Calculated properties

formula; space group; case; theory; remark; result
elementary step CH₃CH₂CH₂CH₃* → CH₃CH₂CH₂CH₂* + H* at the Al/Ru-terminated (110) surface of RuAl; -; -; RPBE//rev-vdW-DF2; the reactant is unbound in this method, so this means little; activation barrier relative to the adsorbed reactant 0.81 eV
amorphous oxide with a metal composition of In:Ga:Zn = 2:1:1; -; "O atom (bonded to 1 In, 2 Ga and 1 Zn; 2.93 Å from the defect) at an O vacancy with one H 2.1 Å away (charge -1; as H on metal; the missing O was bonded to 2 Ga and 1 Zn; the metals nearest to the vacant site are Ga at 1.6 Å, Zn at 1.9 Å, Ga at 1.9 Å, Ga at 2.7 Å and Zn at 3.4 Å)"; r²SCAN; "not checked against measurements; a learned potential made the glass; it may ionize in a larger cell; metals trap two of the electrons, and in HSE06 such forms are almost never as stable as charge +1; without the cell's charged background, about 0.2 eV higher per unit of positive charge; with the core hole its sign may differ"; "initial-state O 1s core-level binding energy shift relative to the O average in the defect-free film 0.39 eV; initial-state O 1s core-level binding energy shift relative to the same atom in the defect-free structure -0.22 eV"
reaction Ni(acac)2* → Ni(CH3C(O)CHC(CH2)O)(acac)* + H* on Ni/Si-terminated NiSi(111) precovered with 3.9 CH3 per nm²; -; 1.54 nm² cell, acac: acetylacetonate; rev-vdW-DF2; -; "length of the breaking C-H bond in the transition state 1.77 Å; magnitude of the imaginary frequency at the transition state in the rigid-slab approximation 617 1/cm; transition-state net Bader charge of the adsorbate -1.90 e; zero-point energy correction to the forward activation energy -0.19 eV"
platinum interstitial in amorphous Ti₄₇N₃₃O₂₀; -; relaxed from the largest voids, mean over sites; RPBE on r²SCAN geometries; "the same calculation in r2SCAN missed its lab check; a learned potential made the glass; the glass settled further at some sites; a lower path may be missing; single hops understate the barrier to diffusion"; "lowest single-hop migration barrier 1.92 eV; dissolution energy at the saddle point of the lowest-barrier hop, relative to bulk Pt 2.74 eV"
rutile GeO2; P42/mnm; Al on Ge's site next to Al on Ge's site, charge 0, spin 1, about Cs symmetry, nucleus: O with 2 Ge at 1.85 to 1.89 Å and 1 Al at 1.89 Å, 2.67 Å from the atom with the most spin, mean of 2 alike; HSE06; -; "isotropic hyperfine parameter a for ¹⁷O -1.83 MHz; ¹⁷O anisotropic hfi parameter (A∥ − a)/2 -2.55 MHz; electric quadrupole interaction constant eQV_zz/h of O-17 6.09 MHz; EFG asymmetry parameter η 0.79; spin density integrated over the atom's Voronoi cell 0.034 electrons; integrated s spin density inside the atomic PAW sphere 0.001 electrons"
amorphous Ga-Zn oxide (Ga:Zn = 2:1); -; O atom (neighbours Zn at 1.81 Å (which has 4 O), Zn at 1.84 Å (4 O), Zn at 1.91 Å (5 O)), defect-free, quenched sample 2, 1 eV broadening, energy scale calibrated to ZnO's measured peak; r²SCAN with a full core hole; "not checked against measurements; a learned potential made the glass"; "O K-edge XANES peak height (absolute cross section, peak 1 of 4) 0.76 Mb; peak absorption cross section at the oxygen K edge (2nd peak out of 4) 0.72 Mb; O K-edge XAS peak height (absolute cross section, 3rd of 4 peaks) 0.67 Mb; cross section at the 4th of 4 maxima in the O K-edge XANES 0.60 Mb"
otherwise clean Ge(001)-(2×1) surface; -; "reaction CH2CH(CH3)2* → H* + CH2C(CH3)2(g) (β-hydride elimination; the group's β H atom goes to a surface Ge atom that is two bonds from its site) at the two atoms of one dimer (Ge-CH2CH(CH3)2 and Ge-H), 2.56 nm² cell"; rev-vdW-DF2//r²SCAN+rVV10; not checked against measurements; "activation energy E_a 1.35 eV; energy barrier of the reverse surface reaction, from adsorbed products 0.56 eV; max(E_j − E_i) over all states i and later states j of the reaction path, including the desorbed state 1.59 eV"
wurtzite GaN; -; (Si_{Ga}–v_{Ga}) defect complex, charge 0, C1 symmetry, local vibrational mode: the 3rd highest of 7, mainly a stretch of N-Si; HSE06 at r²SCAN's lattice; "the ground state's spin is unsure; may lie within the host's longitudinal optical band"; ω_harm 774 1/cm
α-cristobalite SiO₂(101) slab bearing 4.9 single silanols (≡Si-OH) per square nanometer of surface; -; "band of the wag of CH2 bonded to C and Mo (mixed with the rock of CH3 bonded to C; one mode per cell) at the reacting site after the step O-MoCl4* + BEt3 → O-MoEtCl3* + BEt2Cl (earlier: MoCl5 binds at O-H and loses Cl as HCl), 1.6 nm² cell"; PBEsol; "not checked against measurements; the product may have lower forms"; I_IR per cell (E ⊥ surface) 3.0 km/mol
amorphous oxide with a metal composition of In:Ga:Zn = 3:1:2; -; "O atom (bonded to 2 In and 1 Ga; 2.62 Å from the defect) at an O vacancy holding two H (charge 0; as two H on metals; the missing O was bonded to 4 In; nearest metals In at 2.1 Å, In at 2.2 Å, In at 2.5 Å, In at 2.5 Å and Ga at 3.6 Å)"; HSE06 on r²SCAN geometries; "such values missed their lab check; a learned potential made the glass"; ¹⁷O QCC (C_Q) 5.34 MHz
the reaction ZrF* + H* → Zr* + HF* on Al-terminated D023-ZrAl3(110); -; -; rev-vdW-DF2; this method puts whole depositions too far uphill; reaction energy for separately adsorbed reactants and products 2.58 eV
C-type Sc₂O₃; -; point defect v_{O}, net spin 0 μB at charge +2 and 1 μB at charge +1; r²SCAN; such energies were too low in their lab check; "classical (Franck-Condon) emission energy for radiative electron capture at charge +2 0.73 eV; Franck-Condon photoionization energy for electron release from charge +1 2.84 eV; vertical PL energy, valence band hole captured by the defect at q = +1 1.60 eV; E_opt (vertical), hole photoionization to the valence band from charge +2 3.70 eV"
cleavage of adsorbed (CH₃)₃CNH₂ to adsorbed CH₃C(CH₂)(CH₃)NH₂ plus adsorbed H on Mo(110) precovered to 1.1 PhMe per nm²; -; 1.75 nm² cell; RPBE//rev-vdW-DF2; -; activation barrier relative to the adsorbed reactant 0.95 eV
added carbon atom in amorphous Mo₂C; -; mean over cells, no tunneling; RPBE + harmonic transition-state theory on rescaled r²SCAN geometries and vibrations; "not checked against measurements; a most stable site has a host atom moved to another place, and a lower one may have been missed; mostly host atoms move at a saddle, so the prefactor is poor; exchange with the host's own atoms wasn't searched, and may be easier; for H in metallic glasses such barriers are mostly above the measured ones; a learned potential made the glass; may be off by several orders of magnitude"; "decadic logarithm of the 25 °C diffusion constant in m²/s -49.1; decadic logarithm of the 100 °C diffusion constant in m²/s -40.5; decadic logarithm of the 400 °C diffusion constant in m²/s -25.4"
amorphous oxide with a metal composition of In:Ga:Zn = 1:3:6; -; "O atom (bonded to 1 Ga and 3 Zn; 3.42 Å from the defect) at interstitial H (charge +1; as a hydroxyl; nearest metals Zn at 2.5 Å, Zn at 2.5 Å, Zn at 2.6 Å, Ga at 3.1 Å and In at 3.6 Å)"; LAK on r²SCAN geometries; "such values missed their lab check; a learned potential made the glass; includes a lasting rearrangement of the glass; the sign means little, as η is near 1"; ¹⁷O QCC (C_Q) -2.38 MHz
bulk GaF3; R-3c; etch reaction GaF3(s) + N2H4(g) → GaF3(N2H4)(g); rev-vdW-DF2//r²SCAN+rVV10; only r2SCAN+rVV10 has a lab check's verdict; ΔE_rxn per atom removed (overall reaction) 0.63 eV
interstitial F atom beneath the TaSi₂(101̄2) surface with Si termination; -; the most weakly bound atom of an adsorbed layer of 4.9 F atoms/nm² (5 per cell), with the others left on the surface, most stable site up to 2.15 Å deep; rev-vdW-DF2; a host atom moved far off its site; "z(F) − z(top atoms of clean surface) -2.01 Å; distance from the fluorine atom to its nearest silicon neighbor 1.84 Å; distance from the fluorine atom to its nearest tantalum neighbor 2.26 Å; minimum separation between this F and the remaining F adatoms 4.41 Å; Bader effective charge of F -0.91 e"
bilayer of GaSe-type Ga2SeTe (Se-Ga-Ga-Te from the bottom) on SnSe2 sliding from AbC AccA to AbC BaaB stacking; -; sites lettered from the bottom, anions in capitals, strained to a common lattice; rev-vdW-DF2; not checked against measurements; unit-cell parameter 3.892 Å
the reaction Ni(iPr-amd)* + H* → Ni* + HiPr-amd* on Al-terminated NiAl(100); -; HiPr-amd: N,N'-diisopropylacetamidine, iPr-amd: N,N'-diisopropylacetamidinate; rev-vdW-DF2; -; "length of the breaking Ni-N bond in the transition state 2.45 Å; N–H distance in the transition state, forming bond 1.49 Å; magnitude of the imaginary frequency at the transition state in the rigid-slab approximation 1260 1/cm; transition-state net Bader charge of the adsorbate -3.49 e; zero-point energy correction to the forward activation energy -0.04 eV"
tetragonal P42/nmc Hf₀.₅Zr₀.₅O₂ with Sr substituting 6.25% of the cation sites and charge-compensating vacancies on 3.12% of the O sites; -; clamped to the polar phase's (001) plane at 0% biaxial strain, in its own lowest orientation, one quasi-random Hf15Zr15Sr2O62 cell; r²SCAN; "the same calculation in r2SCAN+rVV10 missed its lab check; the tetragonal cell is distorted, and is tetragonal only on average"; ΔE vs. polar Pca21 film -4.1 meV per formula unit
the reaction Ir(MeCp)(chd)* → Ir(MeCp)* + chd* on Ir(211) precovered with 7.7 NH per nm²; -; 1.82 nm² cell, chd: 1,3-cyclohexadiene; harmonic transition-state theory on rev-vdW-DF2; "this method missed its lab check on clean surfaces' barriers; the barrier may be far too high, as the path may not begin at the reactant's lowest pose; a lower path may have been missed; DFT didn't follow the whole path; may be too fast, as any rise to the separated fragments isn't counted"; log10 of the reactive sticking probability at 300 °C, assuming no blocking by the layer -7.2
clean bixbyite Y₂O₃(111) surface; -; "surface Y atom (bonded to 5 O, and to O of the adsorbate; 0.8 Å below the adsorbate-free surface's top heavy atom; one of 2 alike) beside reacted MeOH (split into CH3O (on Y) and H (on O)), coverage 0.52 per nm²"; r²SCAN+rVV10; other products may be lower; "shortest Y–O bond length 2.17 Å; maximum Y–O bond length 2.45 Å; d(Y–O_ads) 2.39 Å"
monoclinic Ga₂O₃; -; (Be_{Ga}–Cl_{O}) defect complex, in its lowest form at each charge; HSE06; not checked against measurements; "charge-state transition level (1+/0) referenced to the VBM 0.58 eV; linear pressure coefficient of ε(+1/0) − E_VBM -15 meV/GPa; shift per unit pressure of the (+1/0) trap depth measured from the conduction band edge, E_C − E_T 61 meV/GPa"
a shorted capacitor of polar (Pca21) Hf0.5Zr0.5O2 (001) between W(110) electrodes; -; 8 cation planes thick, ordered alloy, bcc W strained to fit the film, single domain, polarization counted from cubic fluorite, with Sn in place of all the outermost cations at its top interface, polarized away from the top interface, at the interface that the polarization points toward; r²SCAN+rVV10; "not checked against measurements; an interface reacted"; "areal density of Hf(film)–W(electrode) contacts 13.9 per nm²; shortest contact distance between film Hf and electrode W atoms 2.87 Å; average Hf(film)–W(electrode) contact distance 3.26 Å"
clean amorphous HfO₂ surface; -; "surface Hf atom (bonded to 5 O, and to O of the adsorbate; 1.8 Å below the adsorbate-free surface's top heavy atom) beside reacted acetylacetone (enol) (split into C5H7O2 (on Hf) and H (on O)), coverage 0.84 per nm²"; r²SCAN on r²SCAN+rVV10 geometries; "one small patch, and a learned potential made the glass; other products may be lower"; "Bader effective charge of hafnium in the ground state 2.66 e; atoms-in-molecules (AIM) charge on Hf with the core vacancy present and its charge counted 2.79 e"
Si–Ge bond cleavage in SiH₂(GeH₃)-GeH₃ (a cluster model of SiGe) by HF together with H₃O⁺ in aqueous solution; -; 3 further explicit waters, etchant at 1 mol/L, its parts already together, associative path; r²SCAN-D4/SMD//B3LYP-D4; "this method missed its lab check; the change with temperature is unreliable; ωB97M-V's barriers for Ge and SiGe are far above those from measured etch rates"; log10 of the reaction rate per bond in 1/s from the Eyring equation at 80 °C with the preassociated etchant complex at 1 M -8.4
Ag; Fm3̄m, no. 225; point defect Sb_{Ag}; r²SCAN; not checked against measurements; Sb defect formation energy (reference: elemental bulk Sb) 0.23 eV
4H-SiC; -; (Al_{Si}–Mg_{Si}) defect complex, in its lowest form at each charge; HSE06; "the spin is unsure; not checked against measurements"; "defect relaxation volume for q = 0 11.1 Å^3; dE_f/dε for biaxial strain in the (001) plane, tension positive, q = 0 -296 meV/%; strain derivative of the defect formation energy for uniaxial stress along [100] (tensile strain positive), charge state 0, minimum over defect orientations -120 meV/%; highest slope of formation energy vs. tensile strain among defect orientations, uniaxial stress along [100], charge 0 -111 meV/%"
thermal ALD of HfSi on Si-terminated HfSi(210) (axes b < c < a) from HfI₄, then SiHCl₃, then H₂; -; doses: 10 Pa for 2 s then 100 Pa for 10 s then 100 Pa for 10 s, with 5 s purges; a mean-field microkinetic model on r²SCAN+rVV10//rev-vdW-DF2 (worse than guessing on published processes); "this model missed its lab check; some by-products' volatility is assumed; a dose's limit may be the assumed depth at some temperatures"; "bottom of the ALD process temperature window, scan of 50–400 °C 350 °C; upper temperature limit of the ALD window (scanned from 50 to 400 °C) 400 °C"
second intermediate in the aqueous cleavage of the Si-Si bond of Si(SiH₃)(OH)₂-SiH₃ (a cluster model of silicon) by HF₂⁻; -; "2 further explicit waters, etchant at 1 mol/L, associative path; at this point: with the bond broken and a new group on the center"; ωB97M-V/SMD//B3LYP-D4; -; "q_IAO(central Si) 1.58 e; IAO atomic charge on the departing Si atom -0.23 e; WBI of the newly formed Si–F bond 0.60"
reactant-side complex (gas-phase ligand exchange, IrCl₃ + SiH₂I₂ → IrCl₂I + SiH₂ClI); -; triplet; r²SCAN-D4//ωB97X-D3(BJ); "not checked against measurements; strong spin-orbit coupling is left out"; ΔH_298 with respect to the isolated reactants -127.4 kJ mol⁻¹
gaseous cyclo[C(CO)CHCHCHCH]; -; 10 Pa in 100 Pa of N2; unimolecular rate theory on CCSD(T)//PBE0-D3(BJ); "the same calculation in ωB97M-V missed its lab check on main-group rates; faster routes may be missing; the fastest channel needs a change of spin, so may be far slower"; "lg(k_upper / s⁻¹) at 100 °C, one-step unimolecular decomposition, sum over channels -22.0; lg(k_upper / s⁻¹) at 200 °C, one-step unimolecular decomposition, sum over channels -13.5; lg(k_upper / s⁻¹) at 300 °C, one-step unimolecular decomposition, sum over channels -7.9; lg(k_upper / s⁻¹) at 400 °C, one-step unimolecular decomposition, sum over channels -4.0; temperature at which the maximum estimate of the total one-step unimolecular dissociation rate reaches 0.01 s⁻¹ 470 °C"